DFT results

At the PBEsol level, a kink in the A step (close-packed, with a square microfacet) on the (111) surface of Al [Fm-3m] (unreconstructed, from the vicinal (15 13 23) surface with kinks 12.8 Å apart and terraces 9.3 Å wide) (remark: the same calculation in r2SCAN+rVV10 missed its lab check; not converged with the slab's thickness or the k-mesh) shows a kink creation energy of 79 meV, an estimated mean kink–kink distance for noninteracting thermal kinks at T = 25 °C of 3.4 nm, an estimated mean kink–kink distance for noninteracting thermal kinks at T = 200 °C of 1.3 nm and an estimated mean kink–kink distance for noninteracting thermal kinks at T = 400 °C of 0.84 nm.
According to RPBE on rescaled PBEsol geometries, a kink in the A step (close-packed, with a square microfacet) on the (111) surface of Pt [Fm-3m] (unreconstructed, from the vicinal (659) surface with kinks 9.7 Å apart and terraces 9.1 Å wide) (remark: the same calculation in r2SCAN+rVV10 missed its lab check) has a kink creation energy of 132 meV, an estimated mean kink–kink distance for noninteracting thermal kinks at T = 25 °C of 24 nm, an estimated mean kink–kink distance for noninteracting thermal kinks at T = 200 °C of 3.8 nm and an estimated mean kink–kink distance for noninteracting thermal kinks at T = 400 °C of 1.6 nm.